{"formula": "a-InGaZnO4 (cooling rate 270 K/ps)", "case": "O atom (bonded to 3 In and 1 Ga; 3.02 Å from the defect) at an O vacancy holding two H (charge +2; as one H on metal and a hydroxyl; the missing O was bonded to 2 In and 1 Ga; nearest metals Ga at 1.8 Å, In at 2.4 Å, Zn at 2.9 Å, In at 3.0 Å and In at 3.7 Å)", "xc": "DFT (r2SCAN)", "remark": "not checked against measurements; a learned potential made the glass; without the cell's charged background, about 0.2 eV higher per unit of positive charge; with the core hole its sign may differ", "initial-state oxygen 1s core-electron binding energy minus its mean value in the film without defects [eV]": 0.59, "initial-state chemical shift of the O 1s XPS binding energy from the same atom's defect-free value [eV]": -0.04}